{"compound": "Pt4AgTiCu4", "space_group": "Pmmm", "method": "MS-PBEl", "N(E) within ~0.4 eV of EF [states/eV per atom]": 0.526}
{"compound": "ScAuO2", "space_group": "R-3m", "method": "BEEF-vdW", "bulk modulus [GPa]": 129}